Calculated properties

According to BLYP, LiNiOS(11-20) (P3m1) (t_film = 6.0 Å) has a vacuum work function of 4.8 eV.
According to r²SCAN, Sb substituting for Se (next to 1 Mg and 3 Zn) in Mg3Zn3TeSe5 (P31m) (20% Sb) (remark: doubtful: the moment doesn't fit the electron count, so bands are partly filled on this k-mesh) has a net spin magnetisation per cell of 0.571 μ_B and a highest spin magnetic moment among all atomic sites of 0.127 μ_B.